Computed values

At the rev-vdW-DF2 with HSE06 band edges level, interstitial Pt in Ga7AlAs8 in F-43m (an ordered alloy, with the pure elements as reservoirs) (remark: a lower state may be missing; not checked against measurements) shows a midgap formation energy of 1.78 eV and a favored charge state for the Fermi level at the gap center of 0.00 e.
At the r2SCAN level, a Zn atom (neighbours O at 1.92, 1.97 and 2.07 Å; H at 1.61 Å; nearest metal Zn at 2.76 Å; 1.61 Å from the defect) at interstitial H (charge -1; as H on metal; nearest metals Zn at 1.6 Å, Zn at 1.7 Å, Zn at 2.7 Å, Zn at 2.9 Å and Zn at 3.0 Å) in amorphous Ga-Zn mixed oxide with a molar Ga-to-Zn ratio of 1:5 (remark: such values missed their lab check; a learned potential made the glass; usually not the lowest form at this charge; includes a lasting rearrangement of the glass) shows an electric quadrupole interaction constant C_Q(⁶⁷Zn) of 21.5 MHz and an asymmetry parameter of the nuclear quadrupole interaction of 0.35.
At the HSE06 on r2SCAN+rVV10 geometries level, B/Ta co-substituted anatase TiO2 with 1 B and 1 Ta on the Ti sublattice per 16 f.u. (lowest-energy configuration found, zero stress, space group P1) (remark: not checked against measurements) shows a theoretical energy band gap of 3.8 eV.
At the r2SCAN on HSE06 geometries level, a Ti atom occupying a Zr lattice site paired with a Ca atom occupying a Zr lattice site in baddeleyite (O2Zr) (charge -1, spin 1/2, about C1 symmetry, nucleus: Zr with 7 O at 1.99 to 2.35 Å, 2.19 Å from the atom with the most spin) (remark: this charge is never the stable one; the isotropic part is numerically unsure by about 3 MHz; the isotropic part lacks core polarization; in a test radical the isotropic part was over 25% off the all-electron value) shows an isotropic ⁹¹Zr HFCC of 10.9 MHz.
At the HSE06 on r2SCAN geometries level, a Zn atom (bonded to 4 O at 1.88 to 1.97 Å) in amorphous In-Zn oxide (In:Zn = 1:5) (defect-free, quenched sample 4) (remark: such values missed their lab check; a learned potential made the glass) shows an electric quadrupole interaction constant C_Q(⁶⁷Zn) of -11.9 MHz.
According to r2SCAN+rVV10, halite-structured Al0.67Sc0.33N with a cation-site Zn occupancy of 4.17% and an anion-site O occupancy of 4.17% (relaxed lattice parameters and positions (zero stress), one Al30Sc16Zn2N46O2 SQS, no configurational averaging) has a mean Bader net atomic charge on aluminum of 2.52 e, a mean Bader net atomic charge on scandium of 1.90 e, a mean Bader net atomic charge on zinc of 1.16 e, a mean Bader net atomic charge on nitrogen of -2.29 e and a mean Bader net atomic charge on oxygen of -1.61 e.
At the r2SCAN+rVV10//rev-vdW-DF2 level, Mo(C6H6)2 adsorbed on Mo(110) precovered with 9.1 CO per nm² (1.75 nm² cell) (remark: the same calculation in rev-vdW-DF2 missed its lab check on clean surfaces; the program warned about an electronic state) shows an energy of adsorption (negative = exothermic) of -2.61 eV and a ΔΔE_ads vs. clean surface (positive = weaker binding) of -0.36 eV.
At the LDA level, polar orthorhombic HfO2 (space group Pca2_1) with 6.25% of the cations replaced by La and 6.25% by Nb ((001)-oriented film at 0% biaxial strain, single Hf28La2Nb2O64 special quasirandom structure, lowest unconstrained polarization-switching path found for 32 formula units) (remark: not checked against measurements) shows a transition-state energy for polarization switching, relative to the initial polar state of 39.2 meV per formula unit.
At the HSE06 level, a Re atom occupying a Ta lattice site in N5Ta3 in Cmcm (Wyckoff position 8f, coordinated by 6 N at 2.09 Å on average) shows a d_min(Re–N), q = -1 of 2.01 Å and a Re off-site displacement, q = -1 of 0.06 Å.
At the r2SCAN level, an O atom (bonded to 1 Ga and 2 Zn at 1.81 to 1.94 Å) in amorphous Ga-Zn mixed oxide with a molar Ga-to-Zn ratio of 1:2 (melt-quench model no. 3, without defects) (remark: such values missed their lab check; a learned potential made the glass) shows a ¹⁷O NMR quadrupolar coupling parameter C_Q of 4.66 MHz and an asymmetry parameter of the nuclear quadrupole interaction of 0.42.
According to ωB97M-V//r2SCAN+rVV10, EtOH adsorbed on GaN(10-10), with one OH on each top Ga and one H on each top N (coverage 1.01 per nm², intact) (remark: not checked against measurements) has an adsorption energy, defined as E(adsorbate/surface) − E(surface) − E(free adsorbate) of -0.76 eV.
According to harmonic transition-state theory on r2SCAN+rVV10//rev-vdW-DF2, the surface reaction Co(CH2CHCH2)(CO)3(ads) → Co(CH2CHCH)(CO)3(ads) + H(ads) on Co/Si-terminated CoSi(100) initially covered with 5.1 I adatoms per nm² (A = 1.56 nm²) (remark: the same calculation in rev-vdW-DF2 missed its lab check on clean surfaces' barriers; the slab's lower magnetic state isn't used; may be too fast, as any rise to the separated fragments isn't counted) has a log10 k_fwd (s⁻¹) at 200 °C of -6.7, a log10 k_fwd (s⁻¹) at 300 °C of -3.8, a log10 k_fwd (s⁻¹) at 400 °C of -1.7 and a log10(s_r) at 300 °C, with s_r the reactive sticking coefficient without blocking by the layer of -17.4.
According to r2SCAN+rVV10 on rev-vdW-DF2 geometries, an ordered monolayer of the thiol C6HF5S (R-SH → RS* + ½ H2, R = pentafluorophenyl) on bare Ta(110) surface (remark: not checked against measurements; a small difference, which magnifies errors; at one density or more, a packing with broken molecules is lower, so the layer may not last; at one density or more, a ring has leant over, and binds through its carbons) has a ΔE per added molecule (3.26 → 3.72 molecules/nm², ΔE < 0 favorable) of 0.2 eV.
At the r2SCAN level, N_O near the a-SiO2/a-InGaZnO4 interface (z = 6.3 Å into amorphous InGaZnO4, with z = 0 at interface 2) (remark: one site in one model; the glass itself may hold the carrier; includes a wider rearrangement of the stack; an unsure charge correction; the same calculation in HSE06 missed its lab check) shows an E_t − E_v (+3/+2), a-InGaZnO4 of 1.26 eV.
At the r2SCAN with half a core hole level, an O atom (neighbours Ga at 1.85 Å (which has 5 O), Ga at 1.87 Å (4 O), Ga at 2.06 Å (5 O)) in amorphous Ga-Zn mixed oxide with a molar Ga-to-Zn ratio of 5:1 (quenched sample no. 4, free of defects, convolved with a 1 eV broadening function, energies calibrated on the observed peak of ZnO) (remark: not checked against measurements; a learned potential made the glass) shows an absolute height of the 1st of 4 peaks in the oxygen K-edge absorption spectrum of 1.08 Mb, an O K-edge XANES peak height (absolute cross section, 2nd of 4 peaks) of 1.00 Mb, an O K-edge XANES peak cross-section (peak 3 of 4) of 0.87 Mb and an O K-edge XAS peak cross-section (peak 4 of 4) of 0.64 Mb.
At the rev-vdW-DF2 level, Ru(PF3)5(ads) → Ru(PF3)4(ads) + PF3(ads) on H-covered Ru(0001), initial H coverage 7.5 atoms nm⁻² (A = 1.59 nm²) (remark: this method missed its lab check on clean surfaces' barriers; the barrier may be too high, as the path starts above the reactants' lowest state; no saddle was found on the path) shows an activation energy along the proposed path, from the adsorbed reactant of 1.15 eV and an apparent barrier along the proposed path, referenced to the gas-phase reactant of 0.57 eV.
At the optB88-vdW//rev-vdW-DF2 level, CHCOH* → CHCO* + H* on Rh(100) (remark: the same calculation in rev-vdW-DF2 missed its lab check) shows an energy barrier for the surface reaction from the adsorbed initial state of 1.09 eV and an apparent activation energy relative to the gas-phase reactant of -2.79 eV.
At the PBE0-D3(BJ)//ωB97X-D3(BJ) level, the gas-phase reaction of MoCl4 with H2S giving the oxidative-addition product MoH(SH)Cl4 (remark: the same calculation in ωB97M-V missed its lab check on transition metals' reaction enthalpies; a species has a lower, rearranged form; the bond is only partly broken in the product) shows a molar reaction enthalpy Δ_rH at T = 298 K of 100.8 kJ mol⁻¹.
According to LC-ωPBE-D3(BJ)/SMD//B3LYP-D4, Si–N bond cleavage by aqueous OH⁻ in the silicon nitride cluster model SiF3-NHSiH3 (2 additional explicit water molecules, 1 M etchant, associative mechanism) (remark: this method missed its lab check; the change with temperature is unreliable; ωB97M-V's Si-N barriers are far below those from measured etch rates) has a lg(k/s⁻¹) per bond from Eyring theory at 80 °C and c(etchant) = 1 mol/L of 4.2.
According to PBEsol ΔSCF on r2SCAN+rVV10 geometries, a C atom (bonded to 2 H, C and Ru, and to W of the surface) of intact adsorbed RuCpEt(CO)2 on clean W(110) surface (at a coverage of 0.88/nm²) (remark: not checked against measurements) has a core-level C 1s binding-energy shift (relative to C bonded to 2 H, C and Ru in gaseous RuCpEt(CO)2, after adding the adsorbate-free surface's work function) of -0.50 eV.
According to DD-r2SCAN + one-dimensional multiphonon theory with HSE06 coupling, the Co interstitial paired with substitutional Zn in Si (spin magnetic moments of 0 and 1 μB in charge states +1 and 0, respectively) (remark: may be a broken-symmetry spin state; the spin is unsure; the carrier changes its orbital on the way; from an extrapolated curve; such values missed their lab check badly, and real capture can be far faster) has a hole-capture cross section of the 0 charge state at 300 K, direct multiphonon process of 2.4e-14 cm².
According to rev-vdW-DF2, NbCl5 adsorbed on Si-terminated NbSi2(10-12) precovered with 7.8 Cl per nm² (A = 1.53 nm²) (remark: this method missed its lab check on clean surfaces; the surface itself rearranges; the layer has a lower arrangement that the search missed) has an energy of adsorption (negative = exothermic) of -0.44 eV.
According to r2SCAN on r2SCAN+rVV10 geometries, a C atom (in C5CrO5; bonded to O and Cr; C-O 1.15 Å, C-Cr 1.84 Å) of the adsorbed product of the step Cr(CO)6 → Cr(CO)5* + CO on HfO2(-111) (monoclinic, hydroxylated, 2.3 terminal OH nm⁻² + 2.3 bridging OH nm⁻²) (at a coverage of 0.76/nm²) (remark: the product may have lower forms; less sure, as electrons probably drifted into a level that the hole pulls down) has an atoms-in-molecules (AIM) charge on C with the core vacancy present and its charge counted of 0.32 e and a number of electrons gained by the adsorbate on core-hole formation from Bader analysis, which overestimates the charge transfer of 0.16.
At the HSE06 level, a Si vacancy near the interface of SiO2 on Si(001) (model 2) (2.7 Å into the Si from interface 1) (remark: one site in one model; shallow levels aren't counted; includes a wider rearrangement of the stack) shows a stable charge state q for E_F = E_V (Si) of 1 e and a stable charge state with the Fermi level at the conduction band minimum of Si of -1 e.